{"compound": "2H-aluminum nitride", "system": "pair made of Al-site B and Al-site Mg (B_Al–Mg_Al), charge 0, spin 1/2, about Cs symmetry, nucleus: Al with 4 N at 1.84 to 1.89 Å, 1.89 Å from the atom with the most spin, mean of 2 alike", "method": "HSE06 hybrid DFT", "quadrupole coupling eQVzz/h of ²⁷Al [MHz]": 4.83, "field-gradient asymmetry η": 0.68, "net spin on the atom (in its Voronoi cell) [electrons]": 0.000, "net s spin on the atom (in its PAW sphere) [electrons]": -0.003, "net p spin on the atom (in its PAW sphere) [electrons]": -0.005, "net d spin on the atom (in its PAW sphere) [electrons]": 0.004}
{"compound": "α-Al2O3", "space_group": "R-3c", "system": "C on Al's site next to Zr on Al's site, charge -1, spin 1/2, about C1 symmetry, nucleus: Al with 6 O at 1.81 to 2.04 Å, 3.13 Å from the atom with the most spin", "method": "DD-PBE0 on HSE06 geometries", "remark": "this charge is never the stable one", "quadrupole coupling eQVzz/h of ²⁷Al [MHz]": 3.86, "net spin on the atom (in its Voronoi cell) [electrons]": 0.006}